First-principles data

DFT-r2SCAN predicts that half-Heusler MgPtSb in F-43m (r2SCAN structure) has a ρ₀λ product (constant mean free path approximation) of 11.5 ×10⁻¹⁶ Ω m².

DFT-PBEsol gives Fe3C-type Pt3Si (r2SCAN-relaxed structure, c < a < b) a ρλ along the a axis at constant λ of 35.6 ×10⁻¹⁶ Ω m², a ρ₀λ product along b (constant mean free path approximation) of 24.0 ×10⁻¹⁶ Ω m², a product of bulk resistivity and electron mean free path for current along c, with constant mean free path of 29.5 ×10⁻¹⁶ Ω m² and a ratio λ/⟨σ⟩ of mean free path to direction-averaged conductivity (constant λ) of 28.9 ×10⁻¹⁶ Ω m².

DFT-PBEsol predicts that AlB2-type tantalum diboride (r2SCAN-relaxed structure) has a ρλ along the a axis at constant λ of 5.85 ×10⁻¹⁶ Ω m², a product of bulk resistivity and electron mean free path for current along c, with constant mean free path of 5.64 ×10⁻¹⁶ Ω m² and a ratio λ/⟨σ⟩ of mean free path to direction-averaged conductivity (constant λ) of 5.78 ×10⁻¹⁶ Ω m².

DFT-r2SCAN predicts that ScNiP in Pnma (r2SCAN structure, axes b < a < c) (remark: its Fermi surface is small, so slight doping could change this greatly) has a ρλ along the a axis at constant λ of 451 ×10⁻¹⁶ Ω m², a ρ₀λ product along b (constant mean free path approximation) of 169 ×10⁻¹⁶ Ω m², a product of bulk resistivity and electron mean free path for current along c, with constant mean free path of 359 ×10⁻¹⁶ Ω m² and a ratio λ/⟨σ⟩ of mean free path to direction-averaged conductivity (constant λ) of 274 ×10⁻¹⁶ Ω m².

DFT-r2SCAN predicts that YAuSi in P63/mmc (r2SCAN structure) has a ρλ along the a axis at constant λ of 21.7 ×10⁻¹⁶ Ω m², a product of bulk resistivity and electron mean free path for current along c, with constant mean free path of 18.4 ×10⁻¹⁶ Ω m² and a ratio λ/⟨σ⟩ of mean free path to direction-averaged conductivity (constant λ) of 20.4 ×10⁻¹⁶ Ω m².

DFT-r2SCAN gives cubic lanthanum monobismuthide in Fm-3m, #225 (r2SCAN-relaxed structure) (remark: without dispersion, so weakly bound layers or chains may lie too far apart; its Fermi surface is small, so slight doping could change this greatly) a ρ₀λ product (constant mean free path approximation) of 276 ×10⁻¹⁶ Ω m².

LAK predicts that CuAu-type LiBi (r2SCAN-relaxed structure) has a ρλ along the a axis at constant λ of 8.42 ×10⁻¹⁶ Ω m², a product of bulk resistivity and electron mean free path for current along c, with constant mean free path of 16.4 ×10⁻¹⁶ Ω m² and a ratio λ/⟨σ⟩ of mean free path to direction-averaged conductivity (constant λ) of 10.0 ×10⁻¹⁶ Ω m².

r2SCAN with spin–orbit coupling predicts that YNiGe2 in Cmcm (r2SCAN structure, axes a < c < b) has a ρλ along the a axis at constant λ of 12.8 ×10⁻¹⁶ Ω m², a ρ₀λ product along b (constant mean free path approximation) of 22.7 ×10⁻¹⁶ Ω m², a product of bulk resistivity and electron mean free path for current along c, with constant mean free path of 12.6 ×10⁻¹⁶ Ω m² and a ratio λ/⟨σ⟩ of mean free path to direction-averaged conductivity (constant λ) of 14.9 ×10⁻¹⁶ Ω m².

DFT-HSE06 predicts that PtBi2 in P31m (r2SCAN structure) (remark: without dispersion, so weakly bound layers or chains may lie too far apart) has a ρλ along the a axis at constant λ of 32.1 ×10⁻¹⁶ Ω m², a product of bulk resistivity and electron mean free path for current along c, with constant mean free path of 25.9 ×10⁻¹⁶ Ω m² and a ratio λ/⟨σ⟩ of mean free path to direction-averaged conductivity (constant λ) of 29.7 ×10⁻¹⁶ Ω m².

DFT-PBEsol predicts that alpha-MoSi2 in I4/mmm (remark: not checked against measurements) has a ρλ along the a axis at constant λ of 58.6 ×10⁻¹⁶ Ω m², a product of bulk resistivity and electron mean free path for current along c, with constant mean free path of 41.1 ×10⁻¹⁶ Ω m² and a direction-averaged ρ₀λ product (constant mean free path approximation) of 51.3 ×10⁻¹⁶ Ω m².

DFT-PBEsol predicts that orthorhombic Y2CuGe6 in Amm2, #38 (crystal structure from r2SCAN, cell edges b, a, c in order of increasing length) has a ρλ along the a axis at constant λ of 21.2 ×10⁻¹⁶ Ω m², a ρ₀λ product along b (constant mean free path approximation) of 20.3 ×10⁻¹⁶ Ω m², a product of bulk resistivity and electron mean free path for current along c, with constant mean free path of 36.4 ×10⁻¹⁶ Ω m² and a ratio λ/⟨σ⟩ of mean free path to direction-averaged conductivity (constant λ) of 24.2 ×10⁻¹⁶ Ω m².

DFT-r2SCAN gives YRh2Si2 in I4/mmm (r2SCAN structure) a ρλ along the a axis at constant λ of 19.3 ×10⁻¹⁶ Ω m², a product of bulk resistivity and electron mean free path for current along c, with constant mean free path of 11.3 ×10⁻¹⁶ Ω m² and a ratio λ/⟨σ⟩ of mean free path to direction-averaged conductivity (constant λ) of 15.6 ×10⁻¹⁶ Ω m².

DFT-r2SCAN predicts that orthorhombic ScNiSn in Pnma, #62 (crystal structure from r2SCAN, cell edges b, a, c in order of increasing length) has a ρλ along the a axis at constant λ of 17.6 ×10⁻¹⁶ Ω m², a ρ₀λ product along b (constant mean free path approximation) of 13.3 ×10⁻¹⁶ Ω m², a product of bulk resistivity and electron mean free path for current along c, with constant mean free path of 27.0 ×10⁻¹⁶ Ω m² and a ratio λ/⟨σ⟩ of mean free path to direction-averaged conductivity (constant λ) of 17.7 ×10⁻¹⁶ Ω m².

DFT-r2SCAN predicts that LiCu2Si in Fm-3m (remark: not checked against measurements) has a ρ₀λ product (constant mean free path approximation) of 9.13 ×10⁻¹⁶ Ω m².

r2SCAN with spin–orbit coupling predicts that cubic Ta3Al2C in P4_132, #213 (r2SCAN-relaxed structure) has a ρ₀λ product (constant mean free path approximation) of 38.1 ×10⁻¹⁶ Ω m².

LAK gives rhombohedral SrCu2Ga in R-3m, #166 (r2SCAN-relaxed structure) a ρλ along the a axis at constant λ of 9.07 ×10⁻¹⁶ Ω m², a product of bulk resistivity and electron mean free path for current along c, with constant mean free path of 52.8 ×10⁻¹⁶ Ω m² and a ratio λ/⟨σ⟩ of mean free path to direction-averaged conductivity (constant λ) of 12.5 ×10⁻¹⁶ Ω m².

r2SCAN with spin–orbit coupling gives tetragonal ScSn2 in I4_1/amd, #141 (r2SCAN-relaxed structure) a ρλ along the a axis at constant λ of 13.5 ×10⁻¹⁶ Ω m², a product of bulk resistivity and electron mean free path for current along c, with constant mean free path of 37.4 ×10⁻¹⁶ Ω m² and a ratio λ/⟨σ⟩ of mean free path to direction-averaged conductivity (constant λ) of 17.2 ×10⁻¹⁶ Ω m².

LAK gives orthorhombic TaNiP2 in Pnma, #62 (crystal structure from r2SCAN, cell edges b, a, c in order of increasing length) a ρλ along the a axis at constant λ of 21.2 ×10⁻¹⁶ Ω m², a ρ₀λ product along b (constant mean free path approximation) of 24.4 ×10⁻¹⁶ Ω m², a product of bulk resistivity and electron mean free path for current along c, with constant mean free path of 36.2 ×10⁻¹⁶ Ω m² and a ratio λ/⟨σ⟩ of mean free path to direction-averaged conductivity (constant λ) of 25.9 ×10⁻¹⁶ Ω m².

DFT-PBEsol gives tetragonal BaCu8As4 in I4/m, #87 (r2SCAN-relaxed structure) a ρλ along the a axis at constant λ of 34.8 ×10⁻¹⁶ Ω m², a product of bulk resistivity and electron mean free path for current along c, with constant mean free path of 12.7 ×10⁻¹⁶ Ω m² and a ratio λ/⟨σ⟩ of mean free path to direction-averaged conductivity (constant λ) of 22.1 ×10⁻¹⁶ Ω m².

LAK gives NiSb2 in Pnnm (r2SCAN structure, axes c < a < b) a ρλ along the a axis at constant λ of 16.3 ×10⁻¹⁶ Ω m², a ρ₀λ product along b (constant mean free path approximation) of 17.5 ×10⁻¹⁶ Ω m², a product of bulk resistivity and electron mean free path for current along c, with constant mean free path of 14.2 ×10⁻¹⁶ Ω m² and a ratio λ/⟨σ⟩ of mean free path to direction-averaged conductivity (constant λ) of 15.9 ×10⁻¹⁶ Ω m².

LAK gives Cu3Au-type TiIr3 (remark: not checked against measurements) a ρ₀λ product (constant mean free path approximation) of 8.42 ×10⁻¹⁶ Ω m².

DFT-r2SCAN predicts that orthorhombic Rb2LaNb2O7 in Cmcm, #63 (r2SCAN-optimized geometry, lattice parameters a > b > c) has a ρλ along the a axis at constant λ of 248000 ×10⁻¹⁶ Ω m², a ρ₀λ product along b (constant mean free path approximation) of 33.7 ×10⁻¹⁶ Ω m², a product of bulk resistivity and electron mean free path for current along c, with constant mean free path of 32.1 ×10⁻¹⁶ Ω m² and a ratio λ/⟨σ⟩ of mean free path to direction-averaged conductivity (constant λ) of 49.3 ×10⁻¹⁶ Ω m².

r2SCAN with spin–orbit coupling predicts that hexagonal Sc5Pt9Si7 in P-6, #174 (r2SCAN-relaxed structure) has a ρλ along the a axis at constant λ of 110 ×10⁻¹⁶ Ω m², a product of bulk resistivity and electron mean free path for current along c, with constant mean free path of 41.3 ×10⁻¹⁶ Ω m² and a ratio λ/⟨σ⟩ of mean free path to direction-averaged conductivity (constant λ) of 70.7 ×10⁻¹⁶ Ω m².

r2SCAN with spin–orbit coupling gives hexagonal ZrBeSi in P6_3/mmc, #194 (r2SCAN-relaxed structure) a ρλ along the a axis at constant λ of 46.4 ×10⁻¹⁶ Ω m², a product of bulk resistivity and electron mean free path for current along c, with constant mean free path of 41.6 ×10⁻¹⁶ Ω m² and a ratio λ/⟨σ⟩ of mean free path to direction-averaged conductivity (constant λ) of 44.7 ×10⁻¹⁶ Ω m².

LAK predicts that tetragonal BaZn2Si2 in I4/mmm, #139 (r2SCAN-relaxed structure) has a ρλ along the a axis at constant λ of 27.7 ×10⁻¹⁶ Ω m², a product of bulk resistivity and electron mean free path for current along c, with constant mean free path of 41.2 ×10⁻¹⁶ Ω m² and a ratio λ/⟨σ⟩ of mean free path to direction-averaged conductivity (constant λ) of 31.1 ×10⁻¹⁶ Ω m².

DFT-r2SCAN predicts that tetragonal Li2PdH2 in I4/mmm, #139 (r2SCAN-relaxed structure) has a ρλ along the a axis at constant λ of 25.4 ×10⁻¹⁶ Ω m², a product of bulk resistivity and electron mean free path for current along c, with constant mean free path of 466 ×10⁻¹⁶ Ω m² and a ratio λ/⟨σ⟩ of mean free path to direction-averaged conductivity (constant λ) of 37.1 ×10⁻¹⁶ Ω m².

LAK gives cubic W3Ni2N in P4_132, #213 (r2SCAN-relaxed structure) a ρ₀λ product (constant mean free path approximation) of 40.0 ×10⁻¹⁶ Ω m².

LAK gives Cu3Au-type PtCu3 (remark: not checked against measurements) a ρ₀λ product (constant mean free path approximation) of 8.79 ×10⁻¹⁶ Ω m².

DFT-HSE06 predicts that Chevrel phase InMo6Se8 (r2SCAN-relaxed structure) has a ρλ along the a axis at constant λ of 45.6 ×10⁻¹⁶ Ω m², a product of bulk resistivity and electron mean free path for current along c, with constant mean free path of 40.0 ×10⁻¹⁶ Ω m² and a ratio λ/⟨σ⟩ of mean free path to direction-averaged conductivity (constant λ) of 43.6 ×10⁻¹⁶ Ω m².

r2SCAN with spin–orbit coupling predicts that orthorhombic TaNiB2 in Pnma, #62 (crystal structure from r2SCAN, cell edges b, a, c in order of increasing length) has a ρλ along the a axis at constant λ of 15.1 ×10⁻¹⁶ Ω m², a ρ₀λ product along b (constant mean free path approximation) of 23.1 ×10⁻¹⁶ Ω m², a product of bulk resistivity and electron mean free path for current along c, with constant mean free path of 52.2 ×10⁻¹⁶ Ω m² and a ratio λ/⟨σ⟩ of mean free path to direction-averaged conductivity (constant λ) of 23.3 ×10⁻¹⁶ Ω m².

DFT-HSE06 gives tetragonal Ta3B2 in P4/mbm, #127 (r2SCAN-relaxed structure) a ρλ along the a axis at constant λ of 18.7 ×10⁻¹⁶ Ω m², a product of bulk resistivity and electron mean free path for current along c, with constant mean free path of 11.8 ×10⁻¹⁶ Ω m² and a ratio λ/⟨σ⟩ of mean free path to direction-averaged conductivity (constant λ) of 15.6 ×10⁻¹⁶ Ω m².

DFT-r2SCAN gives orthorhombic La2Al3Ge4 in Cmce, #64 (at the r2SCAN equilibrium geometry, lattice constants ordered a < c < b) a ρλ along the a axis at constant λ of 17.6 ×10⁻¹⁶ Ω m², a ρ₀λ product along b (constant mean free path approximation) of 50.5 ×10⁻¹⁶ Ω m², a product of bulk resistivity and electron mean free path for current along c, with constant mean free path of 33.2 ×10⁻¹⁶ Ω m² and a ratio λ/⟨σ⟩ of mean free path to direction-averaged conductivity (constant λ) of 28.1 ×10⁻¹⁶ Ω m².